At the GGA-PBEsol level, a GeSi$_{3}$TaW(010) slab in #38 (9.2 Å film) shows an average nearest-neighbor distance ⟨d$_{NN}$⟩ of 2.581 Å, a film thickness measured between the outermost atomic centers of 7.286 Å and a minimum nearest-neighbour distance of 2.493 Å. According to GGA-PBE, a diamond cubic tin(110) slab (11.6 Å film, hydrogen-capped) has an E$_{surf}$ with the bulk solid and H$_{2}$ molecules as reference states of 0.482 J/m2. Experiment gives bulk GaN (zincblende, F-43m) a band gap of 3.3 eV (0 K). According to MS2, a zinc blende gallium nitride(110) slab in #216 (6.4 Å film) has a calculated direct band gap of 2.006 eV. According to r2SCAN+D3(BJ), a 2D slab of As$_{2}$O$_{3}$ (arsenic trioxide) in #43 (1 layer) has a formation energy from the elements of -1.25 eV/atom. According to GGA-PBEsol, a Hg$_{3}$SeTe$_{4}$Zn$_{2}$(11-20) slab in #160 (8.8 Å film) has a VBM depth below vacuum of 5.11 eV. According to GGA-PBEsol, GeN$_{4}$SiZn$_{2}$ in #7 has an average volume per atom of 10.8 A^3/atom. According to DFT-LDA, a 2D slab of Ge$_{2}$SbScSe$_{5}$ in #156 (1 layer) (remark: doubtful: it includes the strain energy of another functional's geometry) has a formation energy from the elements of -0.60 eV/atom. According to GGA-PBE, the neutral Co vacancy (Vac$_\text{Co}$) in CoNiSi$_{2}$V$_{2}$ in #115 (24-atom cell) has a mean outward relaxation of the nearest neighbours around the defect of -0.137 Å and a maximum change in position of a host atom of 0.287 Å. According to PBE+D3(BJ), MoRe$_{3}$S$_{5}$Se$_{3}$ in #6 (remark: doubtful: the cell and its end members may not have kept one structure) has an energy relative to the composition-weighted average of Mo$_{4}$S$_{5}$Se$_{3}$ and Re$_{4}$S$_{5}$Se$_{3}$ in their Pm forms of 20.88 meV/atom. At the HSE level, MoOS in #216 shows a calculated band gap E$_{g}$ of 1.87 eV. According to MACE-MPA-0 (machine-learned potential), LuScO$_{3}$ (lutetium scandate) in #156 has an average volume per atom of 12.0 A^3/atom. According to RPBE, Y2NiPtSb2 in P-4m2 has an average volume per atom of 23.3 A^3/atom.